Calculated properties

Within r2SCAN ΔSCF on r2SCAN+rVV10 geometries, a surface Zn atom (bonded to 4 O; 1.4 Å below the surface's top heavy atom; one of 6 alike) of hydroxyl-terminated wurtzite ZnO(0001) with bridging OH at a surface density of 5.6 nm⁻² (remark: the slab has an unscreened polarization field; its calibration, in a metal, may not carry over) is found to have a Zn 2p3/2 core ionization energy (vacuum-level reference, calibrated using one measured peak) of 1024.38 eV.
fluorine substituting for oxygen in amorphous indium gallium zinc oxide (In:Ga:Zn = 1:2:1) (n-type limit (EF at the CBM), ½F₂ and ½O₂ reservoirs, O site with pre-defect bonds Ga–O 1.95 and 1.98 Å, Zn–O 2.03 Å, In–O 2.16 Å) was studied in DD-PBE0 (remark: a learned potential made the glass; not checked against measurements; one site in one model; includes a lasting rearrangement of the glass), where its defect formation energy E^f[X^q] for q = +1 equals -0.37 eV.
A surface Ru atom (bonded to 9 Ru, and to C of the adsorbate; 1.2 Å below the adsorbate-free surface's top heavy atom) beside intact adsorbed Pt(MeCp)Me3 on Ru(0001)-p(2×2)-O (θ = 1/4, hcp sites) (adsorbate coverage of 0.99 per nm²) was studied in r2SCAN on r2SCAN+rVV10 geometries (remark: partly dissociated, with a bond stretched by over 18%), where its Bader charge on Ru in the ground state equals 0.11 e and its Bader atomic charge q(Ru) in the core-hole final state, hole charge counted equals -0.21 e.
Within PBEsol at r2SCAN's lattice, interstitial O next to interstitial O in InGaZnO4 [P2/m] (Ga and Zn ordered in rows, charge -2, C1 symmetry, local vibrational mode: the 2nd highest of 2) (remark: its lab check passed, but had no case like this; the structure may be metastable in r2SCAN; may depend on the cell's size and k-points) is found to have a harmonic wavenumber ν̃ of 788 1/cm.
The B interstitial in m-HfO₂ (total magnetic moment 0 μB for q = +3 and 1 μB for q = +2, metastable configuration at q = +2) was studied in HSE06 hybrid DFT (remark: one charge is never the lowest (negative U)), where its charge-state transition level (3+/2+) referenced to the VBM equals 5.01 eV and its charge-state transition level (3+/2+) under the CBM equals 0.71 eV.
The reaction Si-C + H2 → Si-H + H-C of one molecule with one Si-C bond in a-SiOC (9 at.% C, H-free, Si₄₂C₁₀O₆₄ supercell) (at one 1.89 Å bond picked as typical, with the attacked Si bonded to 3 O and 1 C, and the leaving C to 4 Si at angles of 107°, 114° and 117° to the bond, at the transition state) was studied in r2SCAN+rVV10 (remark: the glass is a bond-switching model; other bonds change too), where its imaginary vibrational frequency with the remaining glass atoms frozen equals 1083 1/cm, its Si(attacked)–C(leaving) distance equals 2.34 Å, its distance between the attacked Si and the attacking H of the molecule equals 1.65 Å, its H(attacking)–H(transferred) distance equals 1.07 Å and its r(leaving C···transferred H) equals 1.33 Å.
a pair of neutral Li and Bi atoms in vacuum (pair energy minus the sum of the isolated-atom energies, lowest state found) was studied in scalar-relativistic LDA (remark: not checked against measurements), where its interaction energy ΔE_int at 0.125 Å equals 10159.7 eV, its interaction energy ΔE_int at 0.15 Å equals 7206.5 eV, its interaction energy ΔE_int at 0.2 Å equals 4021.4 eV, its interaction energy ΔE_int at 0.25 Å equals 2501.9 eV, its interaction energy ΔE_int at 0.3 Å equals 1662.7 eV and its interaction energy ΔE_int at 0.35 Å equals 1144.9 eV.
Within G₀W₀@r2SCAN + r2SCAN relaxation energies, the F interstitial in anosovite-type Ta₃N₅ (remark: a lower state may be missing; the guest may have taken a host atom's site; not converged with the cell's size; not checked against measurements) is found to have a charge-state transition level (3+/+) referenced to the VBM of 0.68 eV.
CH3CH(CH)NC(CH3)NCH(CH3)CH3 adsorbed on Co(0001) was studied in r2SCAN+rVV10//rev-vdW-DF2 (remark: the same calculation in rev-vdW-DF2 missed its lab check), where its energy of formation from CH₄(g), NH₃(g) and H₂(g) equals 7.05 eV.
Within DD-PBE0 on HSE06 geometries, C on Si's site next to a vacancy of Si in alpha-quartz SiO2 [P3221] (charge -3, spin 1/2, about C1 symmetry, nucleus: Si with 4 O at 1.60 to 1.64 Å, 1.6 Å from the atom with the most spin) (remark: HSE06, which gave the structure, may spread the hole too far; the isotropic part lacks core polarization) is found to have an isotropic hyperfine interaction with the ²⁹Si nucleus of 39.7 MHz and a ²⁹Si anisotropic hyperfine parameter b (with A∥ = a + 2b) of -2.31 MHz.
Within PBEsol on rescaled r2SCAN geometries, brittle cleavage parallel to the (110) crystallographic plane of TiAl₃ [I4/mmm, #139] (D022 structure, cut between atomic planes 1.35 Å apart, with Al outermost on one side and Ti and Al on the other) (remark: not checked against measurements; may be of another magnetic state; may depend on the slab's thickness) is found to have an ideal work of separation to form two surfaces relaxed with (1×1) periodicity of 3.59 J/m².
Within scalar-relativistic LDA, a pair of neutral As and Ta atoms in vacuum (lowest-lying state found, central collision (b = 0), energy in the centre-of-mass frame) (remark: not checked against measurements) is found to have a minimum internuclear distance at a collision energy of 300 eV of 0.893 Å, a minimum internuclear distance at a collision energy of 1000 eV of 0.666 Å and a minimum internuclear distance at a collision energy of 3000 eV of 0.4914 Å.
An O vacancy (charge +1; spin moment 1 μB; 5.9 Å into the amorphous SiO2 from the interface; nearest its centre are Si at 1.9 Å, O at 2.3 Å and Si at 2.5 Å) in a stack of a-Al₂O₃ on a-SiO₂ was studied in PBEsol on HSE06 geometries (remark: atoms' shifts narrowly missed their lab check; one small model of the interface), where its defect-induced ΔEB(O 1s) (initial state, one atom 3.2 Å from the defect center, lower of 2 distinct values there) equals 0.90 eV, its defect-induced O 1s core-level binding energy shift (initial-state approximation, single atom at 3.2 Å from the defect centre, higher-valued of 2 groups there) equals 2.41 eV, its initial-state O 1s binding energy shift due to the defect, for a single atom 3.4 Å from the defect centre equals 0.60 eV, its initial-state Si 2p binding energy shift due to the defect, for a single atom 3.6 Å from the defect centre equals 0.70 eV, its initial-state O 1s binding energy shift due to the defect, for a single atom 3.7 Å from the defect centre equals 0.66 eV and its initial-state Si 2p binding energy shift due to the defect, for a single atom 3.7 Å from the defect centre equals 1.17 eV.
the electron-attachment-induced fragmentation of vapor-phase AlHF₂ into AlHF⁻ and neutral F was studied in CCSD(T)//ωB97X-D3(BJ) (remark: not checked against measurements), where its 0 K thermochemical limit for the reaction equals 5.48 eV.
Within PBEsol ΔSCF on r2SCAN+rVV10 geometries, a C atom (in C2H6ClSi; bonded to 3 H and Si; one of 2 alike) of reacted SiMe2Cl2 (split into C2H6ClSi (on Al and Ni) and Cl (on Al and Ni)) on clean NiAl(110) slab (adsorbate coverage of 1.08 per nm²) (remark: not checked against measurements; other products may be lower) is found to have a core-level C 1s binding-energy shift (relative to C bonded to 3 H and Si in gaseous SiMe2Cl2, after adding the adsorbate-free surface's work function) of -1.94 eV.
Within r2SCAN meta-GGA, In₂O₃:Ta (Ia-3, [Ta] = 9.5×10²⁰ cm⁻³, 3.12% of In sites) (uncharged dopants in a regular array, each next to 6 oxygen atoms, r2SCAN lattice as before doping, point symmetry 2 at the dopant, SOC ignored) (remark: not checked against measurements; another form is close in energy, and other methods may prefer it) is found to have a change in energy with doping of the lowest level arising from valence band edge splitting of -0.296 eV, a spectral weight w of the lowest-lying state split from the VB edge of 8 %, a ΔE on doping of the 2nd-lowest split VBM level of -0.060 eV and a spectral weight of the second-lowest VBM-derived level of 82 %.
Within transition-state theory on r2SCAN+rVV10, the reaction [C5H7O2]* + Mo(MeCp)(CO)2(NO) → [C5H7O2]Mo(MeCp)(CO)(NO)* + CO (Mo(MeCp)(CO)2(NO) = dicarbonyl(methylcyclopentadienyl)(nitrosyl)molybdenum) at a full inhibitor layer of acetylacetone (enol) (bound by Hacac + NH2* → C5H7O2* + NH3; 3.4 per nm²) on amorphous Si3N4 with 4.3 NH2 and 4.3 NH per nm² (1.16 nm² cell, gas at 10 Pa) (remark: not checked against measurements; from a constrained structure, not a true saddle; its edge-sharing tetrahedra may be unusually reactive; one patch of a glass that a learned potential made; the slab has a lower form; with estimated vibrations) is found to have a log₁₀ of the net reaction rate per surface site (s⁻¹) at 150 °C, side reactions ignored of -14.8, a log₁₀ of the net reaction rate per surface site (s⁻¹) at 250 °C, side reactions ignored of -12.3 and a log₁₀ of the net reaction rate per surface site (s⁻¹) at 350 °C, side reactions ignored of -10.6.
Within DD-RSH-CAM, a substitutional Cu impurity at the Al site in AlAs (remark: this method missed its lab check on levels) is found to have a ZPL (e⁻ capture at q = -1) of 0.67 eV, an E_rel (e⁻ capture at q = -1) of 0.17 eV, a mean phonon energy Eph for capture of an electron by the -1 charge state of 34 meV, a lower bound on the Huang–Rhys factor S for electron capture in charge state -1 of 5.1, a classical electron capture barrier for charge state -1 of 0.36 eV and a PL peak position for radiative electron capture by the -1 charge state of 0.50 eV.
the reaction Ir(acac)3(g) + 9/8 AlH3(N(CH3)3)(g) → Ir(s) + 9/8 AlH2(acac)(g) + 15/4 CH3CHO(g) + 33/16 C2H4(g) + 9/8 HCN(g) (acac: acetylacetonate) was studied in rev-vdW-DF2 (remark: this method missed its lab check, putting depositions too far uphill), where its reaction energy (electronic) equals 2.58 eV, its reaction Gibbs energy at 200 °C with all gaseous species at partial pressures of 1 bar equals -2.97 eV, its reaction Gibbs energy at 300 °C with all gaseous species at partial pressures of 1 bar equals -4.01 eV and its reaction Gibbs energy at 400 °C with all gaseous species at partial pressures of 1 bar equals -5.04 eV.
Within ωB97X-D3(BJ), the gas-phase abstraction SiH2(CH3)2 + Br → SiH(CH3)2 + HBr is found to have a length of the newly formed Br–H bond in the second product of 1.42 Å, a Mayer's bond order for the new bromine-hydrogen bond in the second-listed product of 0.99 and a Hirshfeld charge on Br in the second product of -0.10 e.
Within r2SCAN meta-GGA, face-centered cubic Rh(100) with one adsorbed Al atom in each surface cell (surface unit cell of area 116 Å²) is found to have a mean length of the Rh–Al bonds joining the added atoms to the substrate of 2.43 Å.
Within PBE0-D3(BJ)//ωB97X-D3(BJ), the gas-phase dissociation AsCl2(NCO) → AsCl2 + NCO (remark: not checked against measurements) is found to have a bond dissociation energy (BDE) at 0 K of 3.22 eV.
Within r2SCAN meta-GGA, a substitutional F impurity at the O site neighboring a vacancy on the Sn sublattice in cassiterite (SnO₂) (most stable geometry for each charge state) (remark: the supercell may bias an open shell's anisotropy; not checked against measurements) is found to have a sensitivity of the defect formation energy to biaxial tensile strain in the (001) plane, charge state -2, electron chemical potential at the VBM of -169 meV/%, a strain derivative of the defect formation energy for uniaxial stress along [100] (tensile strain positive), charge state -2, EF at the VBM, minimum over defect orientations of -45 meV/% and a max ∂E_form/∂ε for [100] uniaxial stress, tension positive, maximum taken over orientations, charge state q = -2, εF = VBM of -22 meV/%.
Within LAK on r2SCAN geometries, an In atom (bonded to 6 O at 2.10 to 2.27 Å) in amorphous In-Ga-Zn oxide (In:Ga:Zn = 2:2:1) (defect-free, quenched sample 8) (remark: such values missed their lab check, which had only other elements; a learned potential made the glass) is found to have a ¹¹⁵In quadrupolar coupling constant C_Q of 184 MHz.
Within DD-r2SCAN + one-dimensional multiphonon theory with HSE06 coupling, a substitutional P impurity at the Si site in hafnon (HfSiO₄) (total magnetic moment 0 μB for q = -1 and 1 μB for q = -2) (remark: it has rearranged away from the named sites; one charge is never the lowest (negative U); from an extrapolated curve; the repulsion is overstated; such values missed their lab check badly, and real capture can be far faster) is found to have a σn (direct multiphonon, 300 K, q = -1) of 1.6e-24 cm².
Within r2SCAN+rVV10, BuOH adsorbed on Mo(110), with half a layer of O in threefold hollows (2×1) (molecularly adsorbed at 0.89 per nm²) is found to have a length of the shortest adsorbate-to-surface O-Mo bond of 2.36 Å, a largest change in carbon-oxygen bond length on adsorption of 0.050 Å, a largest change in oxygen-hydrogen bond length on adsorption of 0.012 Å and a largest change in carbon-hydrogen bond length on adsorption of -0.011 Å.
Within optB88-vdW//rev-vdW-DF2, decomposition of adsorbed Ir(CH₂CHCH₂)(CO)₂ to adsorbed Ir(CH₂CHCH₂)(CO) and adsorbed CO on Al/Ir-terminated IrAl(110) (remark: the same calculation in rev-vdW-DF2 missed its lab check) is found to have an ETS − EIS, with the adsorbed reactant as initial state of 0.24 eV.
The etch step *Mg + *OH + HF(g) → *Mg-F + H2O(g) (HF turning OH into H2O; once the site has reacted with 1 HF) on bare MgO(100) (1.41 nm² cell) was studied in r2SCAN+rVV10 (remark: not checked against measurements), where its adsorption energy of the pre-reaction complex (negative if exothermic) equals -1.33 eV and its energy of the separated products relative to the separated reactants equals -0.34 eV.
MoBr₄ + AlCl₃ → MoBr₃Cl + AlBrCl₂ (gas-phase ligand exchange) was studied in PBE0-D3(BJ)//ωB97X-D3(BJ) (remark: not checked against measurements), where its molar reaction enthalpy ΔrH at T = 298 K equals 8.2 kJ mol⁻¹.
Ta(CH3NCH2)(N(CH3)2)4 adsorbed on Si-terminated TaSi2(10-12) was studied in rev-vdW-DF2 (remark: this method missed its lab check), where its formation energy ΔEf with respect to solid tantalum and gaseous CH₄, NH₃ and H₂ equals 7.40 eV.
W interstitial inside the layer of free-standing monolayer 2H-WS₂ was studied in dielectric-dependent range-separated hybrid r2SCAN (remark: the same atoms are lower as another defect; such values missed their lab check), where its charge-state transition level (+/0) referenced to the VBM equals 0.50 eV, its charge-state transition level (+/0) under the CBM equals 2.43 eV, its charge-state transition energy E(+1/0) on the absolute vacuum scale equals -5.94 eV, its charge-state transition level (0/-) referenced to the VBM equals 2.75 eV, its charge-state transition level (0/-) under the CBM equals 0.18 eV and its charge-state transition energy E(0/-1) on the absolute vacuum scale equals -3.69 eV.
The reaction CoCp2 → Co(C5H5)* + C5H5* (CoCp2 = bis(cyclopentadienyl)cobalt) at a full inhibitor layer of aniline (bound by aniline → C6H6N* + ½ H2; 5.4 per nm²), less one molecule per cell, on bare Cu(111) slab (in-plane cell area 1.48 nm², pressure of the gas 10 Pa) was studied in transition-state theory on rev-vdW-DF2//r2SCAN+rVV10 (remark: not checked against measurements; a surface atom is drawn up, over an unknown barrier; from a constrained structure, not a true saddle; the final products' energy is unknown; with estimated vibrations), where its log₁₀ of the net reaction rate per surface site (s⁻¹) at 150 °C, side reactions ignored equals -41.1, its log₁₀ of the net reaction rate per surface site (s⁻¹) at 250 °C, side reactions ignored equals -33.2 and its log₁₀ of the net reaction rate per surface site (s⁻¹) at 350 °C, side reactions ignored equals -27.8.